Calculated properties

We ran HISS on an interfacial In dangling bond backed by two As and one O, with H added, in Al₂O₃ on In-terminated InAs(001) (0.5 Å inside InAs from interface 2, where its bottom cation-terminated (001) surface meets Al₂O₃) (remark: one site in one model; a lower structure may be missing; not checked against measurements) and found that its energy gain on capture of a free H atom (positive if bound) without change of the charge state 0 is 2.63 eV.

When K diffusing by the vacancy mechanism in zirconium disilicide in Cmcm (Si-site substitution with a V_Si partner, c < a < b setting) is calculated with r²SCAN (remark: not checked against measurements), the Eb(solute–vacancy), with Eb > 0 for attraction is 0.97 eV.